Compound	Case	Theory	Remark	Lower bound on log10 of the TiN(100):Al2O3 uptake-rate ratio at 250 °C	Lower bound on log10 of the TiN(100):Al2O3 uptake-rate ratio at 400 °C	Lower bound on log10 of the TiN(100):Al2O3 uptake-rate ratio at 550 °C	Upper limit of log10 of the uptake rate on TiN(100) over that on Al2O3 at 250 °C	Upper limit of log10 of the uptake rate on TiN(100) over that on Al2O3 at 400 °C	Upper limit of log10 of the uptake rate on TiN(100) over that on Al2O3 at 550 °C
bare TiN(100) surface versus an amorphous Al2O3 surface with 7.2 OH per nm²	initial uptake of MoOCl4 after the inhibitor butanal (100 Pa; a full layer wherever it stays), precursor partial pressure 10 Pa	transition-state theory on r²SCAN+rVV10 (no better than guessing on published processes)	this method missed its lab check on sticking probabilities; first steps on ideal surfaces, not a film's selectivity; one patch of a glass that a learned potential made; the limits are for a further step that takes 1 s or no time; the slab has a lower form; this approach missed its lab check on selectivity; uptake on Al2O3 is rough	-7.4	-10.0	-11.6	0.0	0.0	0.0